We ran binary-encounter-Bethe (BEB) theory on Hartree-Fock orbitals with an ωB97M-V threshold on gaseous ZnCl(dmp) (name: chloro(3-dimethylaminopropyl)zinc) (remark: this method missed its lab check) and found that its total electron ionization (EI) cross-section maximum is 20.5 Å². When gaseous CFClBrI (name: bromochlorofluoroiodomethane) is calculated with binary-encounter-Bethe (BEB) theory on G0W0 levels//ωB97X-D3(BJ) (remark: this method missed its lab check), the total electron ionization (EI) cross-section maximum is 15.1 Å².